Relaxed structures from a DFT study of these cases:
- an O vacancy with added 2 H near the interface of SiO2 on GaN(1-100)
- an O vacancy near the interface of SiO2 on GaN(1-100)

They can include metastable forms and reference structures, such as a clean host or a free molecule. Learned potentials proposed many of the starting structures, and made any amorphous part.

A periodic cell (Ga80H6N80O69Si35, charge +2), relaxed in r2SCAN:
270
Lattice="12.7344 0 0 0 10.3688 0 -0.7418 0.9081 25.2844" pbc="T T T"
N 10.9 4.712 0.426
Ga 10.905 2.737 0.594
N 4.58 4.835 0.632
Ga 10.938 7.946 0.65
Ga 1.395 8.051 0.599
N 10.851 9.899 0.647
N 1.46 10.04 0.598
Ga 1.405 2.802 0.686
N 7.722 4.625 0.711
N 1.399 4.754 0.671
Ga 7.739 8.017 0.698
Ga 4.594 2.88 0.801
Ga 4.55 8.054 0.785
N 4.62 10.011 0.827
Ga 7.731 2.705 0.942
N 7.697 9.981 0.911
Ga 12.52 0.246 1.492
Ga 12.488 5.433 1.471
N 12.511 2.196 1.577
Ga 9.345 5.373 1.552
Ga 2.973 5.485 1.589
N 9.348 7.319 1.63
N 12.554 7.385 1.59
Ga 9.345 0.218 1.722
Ga 2.985 0.284 1.688
N 2.982 2.235 1.686
N 9.404 2.163 1.728
Ga 6.17 5.43 1.656
N 2.923 7.426 1.669
N 6.156 7.371 1.686
Ga 6.146 0.268 1.835
N 6.112 2.208 1.837
Ga 12.509 2.832 3.411
N 2.971 4.818 3.438
N 9.347 4.784 3.43
N 12.506 4.795 3.356
Ga 12.532 8.018 3.42
N 12.525 9.981 3.38
Ga 9.369 2.831 3.518
Ga 2.966 2.862 3.498
N 6.149 4.808 3.503
Ga 2.941 8.033 3.493
Ga 6.153 8.008 3.516
Ga 9.35 7.982 3.462
N 9.348 9.938 3.533
N 2.963 9.989 3.504
Ga 6.145 2.859 3.605
N 6.144 9.956 3.617
Ga 1.353 5.44 4.333
Ga 10.946 5.432 4.34
Ga 7.765 0.238 4.45
Ga 10.96 0.235 4.376
Ga 1.35 0.26 4.366
N 1.355 2.216 4.384
N 10.959 2.191 4.416
Ga 7.764 5.433 4.385
Ga 4.543 5.453 4.399
N 1.356 7.39 4.418
N 4.537 7.397 4.432
N 7.759 7.377 4.424
N 10.957 7.381 4.394
Ga 4.536 0.257 4.455
N 4.534 2.211 4.467
N 7.772 2.196 4.455
Ga 1.359 2.85 6.21
Ga 10.934 2.845 6.228
N 1.363 4.805 6.201
N 7.75 4.8 6.241
N 10.934 4.801 6.208
Ga 1.368 8.034 6.242
Ga 7.749 8.027 6.249
Ga 10.951 8.026 6.224
N 1.364 9.988 6.223
N 10.944 9.979 6.235
Ga 7.758 2.847 6.264
Ga 4.547 2.856 6.27
N 4.552 4.809 6.254
Ga 4.54 8.033 6.261
N 4.539 9.982 6.286
N 7.749 9.977 6.288
Ga 2.945 5.449 7.136
Ga 6.156 5.447 7.148
Ga 9.348 5.442 7.13
Ga 12.517 5.447 7.134
Ga 9.354 10.623 7.149
Ga 2.942 0.257 7.16
N 2.945 2.212 7.158
N 6.157 2.213 7.18
N 9.347 2.209 7.191
N 12.513 2.208 7.158
N -0.203 7.397 7.21
N 2.947 7.4 7.214
N 6.142 7.396 7.181
N 9.358 7.392 7.159
Ga -0.21 10.622 7.152
Ga 6.141 10.624 7.163
Ga -0.233 2.861 8.96
Ga 2.952 2.854 8.962
Ga 6.155 2.866 8.989
Ga 9.328 2.855 9.008
N -0.222 4.819 9
N 2.946 4.812 8.996
N 6.158 4.821 9.017
N 9.339 4.805 8.992
Ga -0.187 8.042 9.043
Ga 2.949 8.047 9.049
Ga 6.133 8.041 9.002
Ga 9.359 8.047 8.969
N -0.211 9.988 9.007
N 2.949 9.991 9.009
N 6.132 9.989 9.008
N 9.337 10 9.004
N 1.353 2.195 9.858
N 4.561 2.204 9.882
N 10.922 2.226 9.937
Ga 7.769 5.44 9.907
Ga 10.914 5.45 9.902
Ga 1.37 5.485 9.909
Ga 4.537 5.471 9.883
N 7.76 7.389 9.875
N 10.941 7.399 9.95
Ga 1.374 10.599 9.941
Ga 4.537 10.612 9.923
Ga 10.936 10.636 9.897
Ga 7.723 10.654 9.876
N 7.725 2.244 9.981
N 4.54 7.419 10.001
N 1.394 7.427 10.095
Ga 1.348 2.891 11.604
Ga 7.774 8.091 11.637
Ga 4.539 2.873 11.651
Ga 10.912 2.876 11.741
N 4.564 4.825 11.714
N 1.335 4.852 11.747
Ga 10.94 8.062 11.748
N 7.703 10.034 11.701
N 10.934 10.003 11.736
Ga 7.711 2.856 11.821
N 7.796 4.803 11.829
N 10.879 4.83 11.774
Ga 4.539 8.059 11.845
N 1.392 9.979 11.797
N 4.505 10.007 11.778
Ga 1.422 8.046 12
N 2.925 2.299 12.532
Ga 6.154 5.477 12.511
N -0.187 2.205 12.631
Ga -0.244 5.48 12.6
N 6.244 7.394 12.608
Ga 9.316 10.62 12.608
N 9.329 2.188 12.665
N 9.317 7.458 12.664
Ga -0.215 10.57 12.7
Ga 6.117 10.563 12.701
N 6.063 2.209 12.816
Ga 2.963 5.317 12.832
Ga 9.354 5.494 12.794
Ga 2.941 10.687 12.786
N -0.258 7.385 12.886
N 3.099 7.335 13.121
H 9.367 2.462 13.649
Si 2.852 3.263 14.004
Si -0.043 2.832 14.228
O 12.223 4.445 14.242
O 6.097 4.494 14.242
O 6.078 9.549 14.236
O 9.135 9.808 14.209
Si 6.377 7.983 14.266
Si 9.219 8.217 14.272
O -0.238 9.657 14.29
H 2.882 10.421 14.283
Si 5.698 2.843 14.396
H 11.222 4.655 14.489
Si 12.15 8.111 14.508
O 9.797 4.998 14.613
O 1.475 2.842 14.758
O 4.153 2.819 14.852
O 5.241 7.013 14.94
Si 3.631 7.419 14.863
O 7.835 7.583 14.889
H 5.905 5.091 14.989
O 10.607 7.786 14.956
O 11.681 1.955 15.093
O 6.427 2.13 15.598
O 0.193 7.353 15.695
O 3.661 8.829 15.67
O 2.903 6.269 15.754
O 7.99 3.989 16.214
Si 9.453 4.653 16.202
Si 11.445 2.235 16.679
O 10.537 3.563 16.695
Si 7.304 2.673 16.851
O 8.279 1.441 17.089
O 0.145 2.546 17.315
O 9.466 5.798 17.314
Si 0.097 7.489 17.332
Si 3.88 9.061 17.292
O 10.778 0.968 17.4
Si 2.786 6.278 17.41
O 0.386 9.051 17.605
O 2.767 10.178 17.661
O 1.238 6.451 17.831
O 3.635 7.566 17.894
O 3.402 4.94 18.049
O 5.279 9.527 17.972
O 11.457 7.147 18.072
Si 9.364 1.047 18.201
O 6.525 3.119 18.17
Si 1.438 9.839 18.535
Si 10.095 6.497 18.648
O 8.99 10.021 18.828
Si 0.507 2.35 18.89
O 8.957 7.514 19.142
O 0.8 0.792 19.168
O 1.78 3.228 19.182
O 9.451 2.257 19.272
Si 3.162 3.979 19.351
O 4.328 2.887 19.463
Si 5.898 2.576 19.573
Si 5.641 9.838 19.56
O 6.151 0.998 19.67
O 1.898 8.804 19.66
O 12.001 2.871 19.759
O 10.464 5.588 19.948
Si 8.538 8.884 19.873
O 6.917 8.943 20.049
Si 10.615 2.372 20.415
O 4.291 9.684 20.463
O 3.06 4.806 20.717
O 10.851 0.873 20.919
O 6.568 3.284 20.861
Si 2.974 8.79 20.862
O 3.561 7.324 21.038
O 8.205 5.32 21.169
O 5.506 5.65 21.198
O 9.407 9.07 21.238
Si 9.802 5.065 21.35
O 10.127 3.478 21.473
Si 3.933 5.868 21.541
Si 6.767 4.715 21.596
O 12.059 8.988 21.771
Si 10.703 9.894 21.803
O 2.061 9.202 22.112
O 10.375 5.75 22.729
Si 0.586 9.312 22.782
O 3.51 5.732 23.109
O 0.309 10.897 23.103
O 6.771 4.669 23.212
O 10.53 10.438 23.305
O 2.626 0.894 23.846
O 8.211 11.042 23.826
O 5.426 11.067 23.887
O 8.291 6.635 23.955
Si 9.896 6.475 24.114
O 5.637 6.808 24.108
O 0.572 8.447 24.142
Si 9.742 1.045 24.287
Si 1.093 1.301 24.258
Si 6.925 5.873 24.27
O 10.085 2.611 24.363
O 0.788 2.865 24.366
Si 4.046 6.602 24.359
O 10.47 7.934 24.37
Si 6.858 1.164 24.549
Si 4.03 1.304 24.5
O 4.079 2.899 24.542
O 3.475 8.082 24.504
H 7.035 8.724 24.475
O 6.945 2.735 24.675
H 0.688 5.998 24.988

A periodic cell (Ga80H6N80O69Si35, charge +2), relaxed in r2SCAN:
270
Lattice="12.7344 0 0 0 10.3688 0 -0.7418 0.9081 25.2844" pbc="T T T"
N 10.892 4.712 0.418
Ga 10.906 2.737 0.589
N 4.573 4.846 0.63
Ga 10.935 7.944 0.647
Ga 1.393 8.05 0.606
N 10.852 9.898 0.643
N 1.463 10.039 0.596
Ga 1.405 2.802 0.679
N 7.712 4.632 0.713
N 1.397 4.755 0.669
Ga 7.738 8.025 0.697
Ga 4.593 2.888 0.797
Ga 4.548 8.067 0.796
N 4.621 10.021 0.826
Ga 7.732 2.712 0.939
N 7.698 9.991 0.907
Ga 12.521 0.246 1.489
Ga 12.484 5.432 1.467
N 12.512 2.196 1.572
Ga 9.341 5.375 1.552
Ga 2.967 5.488 1.592
N 9.346 7.322 1.629
N 12.55 7.384 1.589
Ga 9.348 0.221 1.72
Ga 2.985 0.289 1.688
N 2.982 2.24 1.683
N 9.405 2.167 1.725
Ga 6.164 5.438 1.659
N 2.92 7.429 1.675
N 6.156 7.379 1.687
Ga 6.148 0.276 1.835
N 6.113 2.216 1.832
Ga 12.514 2.833 3.408
N 2.974 4.819 3.439
N 9.351 4.785 3.428
N 12.509 4.796 3.353
Ga 12.534 8.018 3.42
N 12.531 9.982 3.377
Ga 9.374 2.833 3.515
Ga 2.969 2.864 3.497
N 6.152 4.812 3.503
Ga 2.943 8.035 3.498
Ga 6.158 8.012 3.519
Ga 9.354 7.983 3.461
N 9.354 9.94 3.53
N 2.968 9.992 3.503
Ga 6.15 2.863 3.602
N 6.15 9.96 3.615
Ga 1.356 5.44 4.335
Ga 10.951 5.432 4.34
Ga 7.772 0.24 4.448
Ga 10.967 0.235 4.375
Ga 1.355 0.261 4.365
N 1.359 2.216 4.383
N 10.964 2.191 4.413
Ga 7.769 5.435 4.385
Ga 4.546 5.455 4.399
N 1.358 7.391 4.419
N 4.541 7.399 4.433
N 7.763 7.379 4.424
N 10.96 7.381 4.393
Ga 4.541 0.259 4.454
N 4.539 2.213 4.463
N 7.777 2.199 4.451
Ga 1.368 2.85 6.209
Ga 10.946 2.845 6.226
N 1.373 4.805 6.204
N 7.76 4.801 6.241
N 10.945 4.801 6.206
Ga 1.375 8.032 6.244
Ga 7.76 8.027 6.249
Ga 10.961 8.025 6.224
N 1.373 9.987 6.221
N 10.957 9.978 6.232
Ga 7.77 2.847 6.261
Ga 4.556 2.857 6.266
N 4.56 4.809 6.252
Ga 4.548 8.033 6.262
N 4.548 9.982 6.284
N 7.761 9.977 6.285
Ga -0.207 5.445 7.139
Ga 2.956 5.448 7.141
Ga 6.164 5.447 7.145
Ga 9.361 5.441 7.133
Ga 9.368 10.623 7.148
N -0.211 2.207 7.157
N 2.956 2.211 7.155
N 6.167 2.212 7.173
N 9.36 2.209 7.188
N -0.194 7.395 7.209
N 2.956 7.398 7.215
N 6.15 7.395 7.18
N 9.368 7.391 7.158
Ga -0.2 10.621 7.154
Ga 2.951 10.624 7.158
Ga 6.153 10.623 7.157
Ga -0.22 2.859 8.962
Ga 2.965 2.854 8.957
Ga 6.173 2.866 8.979
Ga 9.354 2.857 9.006
N -0.205 4.815 9.002
N 2.966 4.811 9.004
N 6.167 4.818 9.013
N 9.358 4.806 8.992
Ga -0.177 8.039 9.044
Ga 6.146 8.038 9.002
Ga 9.377 8.044 8.97
N -0.194 9.986 9.007
N 2.962 9.988 9.006
N 6.147 9.987 9.002
N 9.359 9.998 9.001
Ga 2.959 8.043 9.052
N 1.374 2.188 9.854
N 4.58 2.201 9.878
N 10.941 2.226 9.944
Ga 7.781 5.44 9.899
Ga 10.936 5.446 9.92
Ga 1.381 5.484 9.919
Ga 4.557 5.467 9.891
N 7.772 7.388 9.869
N 10.955 7.398 9.949
Ga 1.388 10.593 9.945
Ga 4.551 10.605 9.909
Ga 7.745 10.65 9.865
Ga 10.955 10.637 9.905
N 7.742 2.239 9.967
N 4.552 7.411 10.005
N 1.406 7.426 10.093
Ga 1.348 2.897 11.592
Ga 4.557 2.881 11.632
Ga 7.8 8.088 11.632
N 4.596 4.824 11.75
N 1.362 4.856 11.748
N 7.73 10.031 11.688
N 10.961 10 11.739
Ga 7.758 2.868 11.791
Ga 10.949 2.881 11.759
N 7.798 4.806 11.802
N 10.899 4.827 11.778
Ga 4.55 8.043 11.849
Ga 10.965 8.053 11.753
N 1.412 9.97 11.806
N 4.519 9.992 11.761
Ga 1.411 8.031 12.002
N 2.96 2.295 12.524
Ga 6.191 5.49 12.542
N -0.15 2.195 12.632
N 6.265 7.405 12.617
Ga 9.345 10.618 12.606
N 9.348 2.187 12.662
Ga -0.24 5.43 12.709
N 9.332 7.469 12.654
Ga 6.138 10.528 12.663
Ga -0.196 10.579 12.722
N 6.08 2.17 12.803
Ga 2.971 5.336 12.81
Ga 9.37 5.498 12.777
Ga 2.961 10.67 12.766
N -0.246 7.367 12.885
N 3.113 7.321 13.139
H 9.396 2.477 13.641
Si 2.784 3.262 13.956
Si -0.008 2.876 14.237
O -0.324 4.44 14.244
O 6.08 9.578 14.232
O 9.161 9.812 14.206
O 6.155 4.425 14.29
Si 6.389 8.008 14.276
Si 9.239 8.216 14.267
O -0.199 9.635 14.293
H 2.976 10.454 14.276
Si 5.82 2.798 14.357
Si 12.171 8.09 14.504
O 9.373 5.097 14.564
O 1.537 2.684 14.79
O 4.157 2.739 14.885
O 5.256 7.053 14.947
Si 3.653 7.413 14.883
O 7.843 7.631 14.903
O 10.625 7.78 14.952
O 11.74 1.921 15.067
H 6.73 4.678 15.072
H 4.007 2.146 15.644
O 6.35 2.105 15.668
O 0.216 7.328 15.689
O 3.647 8.833 15.683
O 2.945 6.261 15.791
Si 9.307 4.687 16.112
O 7.774 4.091 16.287
O 10.254 3.444 16.473
Si 11.333 2.269 16.59
Si 7.235 2.694 16.925
O 8.239 1.489 17.117
O 10.745 0.974 17.343
O -0.077 2.792 17.328
O 9.479 5.75 17.296
Si 0.102 7.467 17.32
Si 3.859 9.081 17.3
Si 2.803 6.291 17.445
O 0.378 9.039 17.57
O 2.751 10.227 17.616
O 1.251 6.45 17.85
O 3.611 7.606 17.931
O 5.25 9.569 17.988
O 3.445 4.977 18.12
O 11.468 7.112 18.068
Si 9.362 1.065 18.189
O 6.433 3.078 18.238
Si 1.393 9.908 18.465
Si 10.091 6.472 18.619
Si 0.407 2.459 18.84
O 8.969 10.048 18.825
O 0.713 0.886 18.978
O 1.713 3.31 19.08
O 8.97 7.525 19.088
O 9.48 2.279 19.251
O 4.219 2.777 19.424
Si 3.126 3.956 19.362
Si 5.795 2.533 19.635
Si 5.626 9.801 19.59
O 1.841 8.953 19.657
O 6.099 0.969 19.774
Si 8.544 8.877 19.845
O 12.004 2.909 19.869
O 10.409 5.568 19.939
O 6.922 8.914 20.024
Si 10.595 2.379 20.442
O 4.296 9.568 20.499
O 3.08 4.67 20.792
Si 2.913 8.756 20.839
O 10.822 0.869 20.92
O 6.414 3.315 20.899
O 3.346 7.222 20.899
O 8.141 5.308 21.157
O 5.457 5.734 21.206
O 9.407 9.051 21.216
Si 9.741 5.058 21.343
O 10.048 3.468 21.489
Si 3.866 5.859 21.53
Si 6.688 4.752 21.602
O 12.05 8.981 21.77
Si 10.691 9.884 21.799
O 2.05 9.142 22.13
O 10.331 5.751 22.712
Si 0.572 9.291 22.791
O 3.474 5.788 23.106
O 0.314 10.881 23.103
O 6.703 4.694 23.215
O 10.523 10.428 23.301
O 2.63 0.892 23.838
O 8.211 11.048 23.821
O 8.27 6.632 23.95
O 5.429 11.08 23.885
Si 9.875 6.473 24.107
O 5.62 6.839 24.124
O 0.545 8.433 24.154
Si 9.744 1.043 24.283
Si 1.096 1.294 24.254
Si 6.899 5.889 24.276
O 10.095 2.607 24.359
O 0.788 2.858 24.361
Si 4.03 6.63 24.366
O 10.451 7.932 24.363
Si 6.861 1.176 24.546
Si 4.03 1.31 24.498
O 4.075 2.906 24.538
O 3.459 8.107 24.514
H 7.043 8.735 24.475
O 6.958 2.748 24.666
H 0.687 6.004 24.987

A periodic cell (Ga80H6N80O69Si35, charge +2), relaxed in r2SCAN:
270
Lattice="12.7344 0 0 0 10.3688 0 -0.7418 0.9081 25.2844" pbc="T T T"
N 10.902 4.715 0.42
Ga 10.908 2.741 0.596
N 4.583 4.835 0.633
Ga 10.939 7.943 0.643
Ga 1.399 8.048 0.605
N 10.859 9.899 0.633
N 1.467 10.037 0.599
Ga 1.409 2.8 0.686
N 7.724 4.623 0.71
N 1.402 4.752 0.673
Ga 7.743 8.017 0.699
Ga 4.599 2.88 0.804
Ga 4.554 8.055 0.791
N 4.626 10.012 0.829
Ga 7.736 2.704 0.945
N 7.703 9.981 0.91
Ga 12.524 0.245 1.491
Ga 12.489 5.432 1.472
N 12.514 2.195 1.575
Ga 9.348 5.373 1.553
Ga 2.975 5.483 1.593
N 9.352 7.319 1.63
N 12.553 7.384 1.588
Ga 9.353 0.216 1.72
Ga 2.99 0.283 1.691
N 2.986 2.235 1.687
N 9.409 2.162 1.731
Ga 6.174 5.429 1.659
N 2.926 7.424 1.673
N 6.16 7.371 1.687
Ga 6.152 0.268 1.838
N 6.117 2.208 1.839
Ga 12.511 2.831 3.412
N 2.973 4.817 3.441
N 9.349 4.783 3.431
N 12.506 4.794 3.357
Ga 12.533 8.016 3.421
N 12.527 9.98 3.378
Ga 9.371 2.829 3.522
Ga 2.969 2.861 3.501
N 6.152 4.807 3.504
Ga 2.944 8.031 3.498
Ga 6.157 8.006 3.52
Ga 9.352 7.98 3.464
N 9.352 9.938 3.531
N 2.966 9.988 3.506
Ga 6.149 2.858 3.608
N 6.148 9.954 3.618
Ga 1.354 5.439 4.336
Ga 10.947 5.43 4.346
Ga 10.964 0.234 4.378
Ga 1.353 0.259 4.367
N 1.358 2.215 4.386
N 10.962 2.19 4.418
Ga 7.766 5.432 4.392
Ga 4.547 5.451 4.402
N 1.357 7.39 4.419
N 4.54 7.396 4.434
N 7.762 7.376 4.427
N 10.959 7.379 4.396
Ga 7.769 0.236 4.452
Ga 4.539 0.256 4.458
N 4.537 2.21 4.468
N 7.774 2.196 4.459
Ga 1.361 2.85 6.212
Ga 10.936 2.844 6.232
N 1.364 4.805 6.204
N 7.751 4.799 6.247
N 10.934 4.8 6.213
Ga 1.369 8.032 6.245
Ga 10.951 8.023 6.229
N 1.366 9.987 6.224
N 10.947 9.977 6.236
Ga 7.758 2.845 6.271
Ga 4.55 2.856 6.273
N 4.555 4.808 6.255
Ga 4.543 8.031 6.266
Ga 7.751 8.024 6.255
N 4.541 9.981 6.287
N 7.751 9.975 6.289
Ga 2.949 5.449 7.139
Ga 9.348 5.44 7.145
Ga 12.518 5.445 7.141
N 2.948 2.211 7.161
N 6.155 2.212 7.188
N 9.349 2.208 7.192
N 12.517 2.207 7.16
Ga 6.157 5.444 7.159
N -0.202 7.396 7.212
N 2.949 7.4 7.216
N 6.143 7.394 7.186
N 9.359 7.39 7.165
Ga -0.208 10.621 7.154
Ga 2.944 10.624 7.162
Ga 6.143 10.622 7.167
Ga 9.356 10.621 7.153
Ga -0.232 2.862 8.962
Ga 2.957 2.858 8.963
Ga 6.152 2.864 8.999
Ga 9.327 2.858 9.008
N -0.219 4.818 9.006
N 2.951 4.814 8.995
N 6.153 4.816 9.026
N 9.337 4.806 9.007
Ga -0.19 8.041 9.047
Ga 6.135 8.036 9.011
Ga 9.356 8.041 8.979
N -0.206 9.989 9.01
N 2.951 9.99 9.01
N 6.131 9.987 9.01
N 9.339 9.996 9.005
Ga 2.953 8.046 9.054
N 1.362 2.194 9.863
N 4.553 2.202 9.907
N 10.925 2.225 9.934
Ga 7.76 5.436 9.938
Ga 10.918 5.448 9.923
Ga 1.373 5.49 9.909
Ga 4.54 5.468 9.9
N 7.757 7.386 9.883
Ga 1.378 10.596 9.942
Ga 4.539 10.606 9.926
Ga 7.726 10.647 9.88
Ga 10.936 10.634 9.898
N 7.725 2.237 9.978
N 4.54 7.415 10.008
N 10.941 7.398 9.953
N 1.394 7.43 10.093
Ga 1.344 2.92 11.589
Ga 4.546 2.885 11.671
Ga 10.9 2.891 11.728
N 4.547 4.829 11.734
N 1.35 4.869 11.744
Ga 7.766 8.07 11.656
N 7.705 10.019 11.697
N 10.936 9.999 11.733
Ga 7.714 2.873 11.81
N 7.777 4.81 11.835
N 10.888 4.831 11.789
Ga 10.932 8.051 11.756
N 1.401 9.972 11.805
N 4.504 9.994 11.779
Ga 4.555 8.039 11.858
Ga 1.406 8.032 11.998
N -0.171 2.186 12.608
N 2.901 2.3 12.586
N 6.24 7.386 12.641
Ga 9.315 10.618 12.601
N 9.328 2.187 12.655
Ga 6.146 5.442 12.65
Ga -0.252 5.461 12.685
N 9.316 7.466 12.672
Ga -0.218 10.556 12.694
Ga 6.127 10.551 12.694
N 6.059 2.171 12.81
Ga 2.959 5.347 12.79
Ga 9.348 5.488 12.823
Ga 2.949 10.66 12.77
N -0.261 7.39 12.89
N 3.088 7.327 13.136
H 9.369 2.476 13.634
Si 2.818 3.267 14.014
Si -0.127 2.881 14.158
O -0.183 4.455 14.229
O 5.954 4.49 14.236
O 6.065 9.581 14.246
O 9.152 9.827 14.209
Si 6.369 8.007 14.294
Si 9.22 8.23 14.279
O -0.212 9.669 14.298
H 2.946 10.469 14.289
Si 5.836 2.927 14.359
Si 12.153 8.12 14.508
O 9.624 5.079 14.591
O 1.474 2.589 14.895
O 4.131 2.679 14.942
Si 3.622 7.432 14.88
O 7.832 7.64 14.912
O 11.625 1.991 15.046
O 5.217 7.104 14.985
O 10.614 7.819 14.966
H 4.041 1.831 15.415
O 6.378 2.117 15.609
O 0.205 7.37 15.696
O 3.575 8.853 15.686
O 2.892 6.275 15.768
H 1.292 2.594 15.902
Si 9.448 4.694 16.144
O 8.053 3.893 16.226
Si 11.423 2.311 16.626
O 10.611 3.675 16.684
Si 7.304 2.638 16.854
O 8.23 1.362 17.091
O 0.233 2.522 17.166
O 9.414 5.809 17.302
Si 0.077 7.486 17.326
Si 3.851 9.07 17.296
O 10.786 1.062 17.39
Si 2.773 6.296 17.418
O 0.365 9.053 17.613
O 2.749 10.217 17.656
O 1.223 6.456 17.842
O 3.605 7.59 17.916
O 5.251 9.55 17.965
O 3.393 4.96 18.064
O 11.437 7.137 18.058
Si 9.356 1.025 18.177
O 6.517 3.086 18.17
Si 1.416 9.854 18.525
Si 10.074 6.474 18.627
Si 0.497 2.371 18.808
O 9.081 9.96 18.766
O 0.781 0.829 19.119
O 1.738 3.281 19.128
O 8.952 7.48 19.181
O 9.379 2.202 19.29
Si 3.156 3.97 19.341
O 4.28 2.827 19.37
O 11.916 2.892 19.542
Si 5.859 2.561 19.559
Si 5.64 9.824 19.557
O 6.121 0.989 19.697
O 1.878 8.853 19.668
Si 8.568 8.882 19.85
O 10.46 5.564 19.926
O 6.946 8.96 20.01
Si 10.609 2.365 20.353
O 4.309 9.614 20.475
O 3.112 4.713 20.753
O 10.946 0.888 20.87
O 6.469 3.302 20.855
Si 2.962 8.76 20.858
O 3.463 7.255 20.965
O 8.206 5.258 21.162
O 5.514 5.705 21.203
O 9.424 9.123 21.213
Si 9.81 5.045 21.334
O 10.185 3.464 21.441
Si 3.93 5.852 21.539
Si 6.744 4.72 21.593
O 12.073 8.989 21.767
Si 10.734 9.924 21.776
O 2.075 9.168 22.127
O 10.371 5.74 22.715
Si 0.595 9.298 22.79
O 3.511 5.747 23.106
O 0.328 10.885 23.103
O 6.742 4.668 23.207
O 10.541 10.484 23.267
O 2.637 0.892 23.845
O 8.216 11.04 23.824
O 8.288 6.617 23.937
O 5.433 11.069 23.888
Si 9.894 6.471 24.102
O 5.638 6.813 24.114
O 0.568 8.436 24.149
Si 9.747 1.056 24.277
Si 1.103 1.296 24.261
Si 6.92 5.868 24.268
O 10.078 2.624 24.36
O 0.793 2.859 24.365
Si 4.048 6.607 24.364
O 10.457 7.937 24.354
Si 4.038 1.304 24.503
O 4.085 2.9 24.544
O 3.476 8.086 24.508
H 7.046 8.721 24.476
Si 6.865 1.164 24.55
O 6.957 2.736 24.674
H 0.691 5.999 24.991
